compound  space group  case  theory  remark  result  measured
aluminum indium arsenide (Al3InAs4)  P-43m  S_As, substituted fraction x = 1/16  PBE  -  lattice constant a 5.838 Å; mean dopant–neighbour distance over the 4 closest atoms 2.533 Å; atomic volume change ΔΩ/Ω_0 -0.042 %  -
InGaAsSb  P3m1  Ti_In (next to 1 As and 3 Sb), substituted fraction x = 1/8  PBE  -  lattice constant a 4.349 Å; unit-cell edge length c 14.47 Å; mean dopant–neighbour distance over the 4 closest atoms 2.643 Å; atomic volume change ΔΩ/Ω_0 -0.958 %  -
Ti-Nb-Co compound TiNbCo4  F-43m  -  PBE  -  lattice constant a 6.682 Å  -
Mn-Ir compound Mn3Ir  P6_3/mmc  Mo_Mn, x_Mo = 8.33%  PBE  doubtful  lattice constant a 5.213 Å; unit-cell edge length c 4.111 Å; mean dopant–neighbour distance over the 12 closest atoms 2.602 Å; atomic volume change ΔΩ/Ω_0 3.518 %  -
scandium aluminum nitride (Sc5AlN6)  P2/m  -  r2SCAN  -  lattice constant a 5.450 Å; cell parameter along the b axis 3.140 Å; unit-cell edge length c 7.689 Å  -
BN  F-43m  -  PBEsol  -  lattice constant a 3.607 Å; density ρ 3.511 g/cm³; mean NN distance 1.562 Å; closest atom–atom distance 1.562 Å  a = 3.62 Å (zincblende, 298 K), density 3.45 g/cm³ (zincblende, 298 K)
indium gallium antimonide (InGa2Sb3)  I-4m2  -  LDA  -  lattice constant a 4.370 Å; unit-cell edge length c 18.67 Å  -
Si4Sn3Ge  P-43m  -  r2SCAN  -  lattice constant a 5.899 Å  -